Computed values

Formula, Symmetry, Theory, Remark, E_f [eV per atom]
B2 Ru2 Tb1, I4/mmm, DFT (r2SCAN), -, -0.53
As1 P1 Sr4, Cmcm, PET-OMAD-S (machine-learned potential), -, -0.85
Mg1 S2 Zn1, Pna21, PET-OMat-S+D3(BJ) (machine-learned potential), -, -1.18
Ga1 In3 Sb4, P-4m2, DFT (r2SCAN), -, -0.23
Ag2 Be1 Pb1 S4, I-4, DFT (r2SCAN), -, -0.44
Hf1 Ti2 Zn3, P-3m1, rev-vdW-DF2, doubtful: it includes the strain energy of another functional's geometry, -0.19
As1 Ba1, C2/m, DFT (LDA), doubtful: it includes the strain energy of another functional's geometry, -1.05
Br6 Cs2 Sr1 Zn1, Fm-3m, r2SCAN+rVV10, -, -2.04
Ti2 V1, Cmcm, DFT (r2SCAN), -, 0.11
Mg1 Pt2 Ti1, P4/mmm, SCAN+rVV10, -, -1.15
Hf1 Ru2 Sn2 Zr1, P-4m2, DFT (PBEsol), -, -0.32
Cl2 F1 La1, C2/c, hybrid DFT (HSE06), -, -3.21
Al1 Ga1 Sb2, P21/m, PET-MAD-S 1.6+D3(BJ) (machine-learned potential), -, -0.09
Hg1 Ta5, P4/mmm, MS-PBEl, -, 0.19
As2 K2 Pt1, Cmcm, MACE-MPA-0+D3(BJ) (machine-learned potential), doubtful: it relaxed to a cell whose proportions differ from the given one's by over 8%, -0.47
Cd1 Mg3 S1 Te4 Zn1, Cm, hybrid DFT (HSE06), -, -0.92